Computed values

r2SCAN gives Ba4Bi3O10 in I4/mmm a relative change in cell parameter a (%) for a relative volume change of 1% of 0.34 and a percent c-axis strain at 1% volumetric strain of 0.31.

r2SCAN gives W₂B in I4/mcm a relative change in cell parameter a (%) for a relative volume change of 1% of 0.34 and a percent c-axis strain at 1% volumetric strain of 0.32.

r2SCAN gives wurtz-stannite Ag₂CdGeS₄ a relative change in cell parameter a (%) for a relative volume change of 1% of 0.43, a relative change in lattice constant b (%) for a volume expansion of 1% of 0.32 and a percent c-axis strain at 1% volumetric strain of 0.25.

r2SCAN predicts that LaRhIn in P6̄2m has a relative change in cell parameter a (%) for a relative volume change of 1% of 0.37 and a percent c-axis strain at 1% volumetric strain of 0.26.

r2SCAN predicts that Pd₂Ga₂Al in P3̄m1 has a relative change in cell parameter a (%) for a relative volume change of 1% of 0.38 and a percent c-axis strain at 1% volumetric strain of 0.24.

r2SCAN predicts that post-perovskite CaIrO₃ has a relative change in cell parameter a (%) for a relative volume change of 1% of 0.26, a relative change in lattice constant b (%) for a volume expansion of 1% of 0.49 and a percent c-axis strain at 1% volumetric strain of 0.25.

r2SCAN predicts that CuNbO3F in P-1 has a relative change in cell parameter a (%) for a relative volume change of 1% of 0.22, a relative change in lattice constant b (%) for a volume expansion of 1% of 0.64 and a percent c-axis strain at 1% volumetric strain of 0.02.

r2SCAN gives Ni₃Te₂ in P2₁/m a relative change in cell parameter a (%) for a relative volume change of 1% of 0.34, a relative change in lattice constant b (%) for a volume expansion of 1% of 0.31 and a percent c-axis strain at 1% volumetric strain of 0.35.